Calculations on gaseous Nb(OMe)2 (name: dimethoxoniobium) with ωB97M-V//ωB97X-D3(BJ) yield a Nb 5s contribution to the hole orbital after ionisation without geometry relaxation of 58 %, a Nb 4d contribution to the hole orbital after ionisation without geometry relaxation of 37 % and an RMS radius of the vertically ionized orbital of 1.8 Å.